Calculated properties

PBEsol predicts that RhPtGe2 (Pmn21) has a volume of 15.5 Å^3/atom.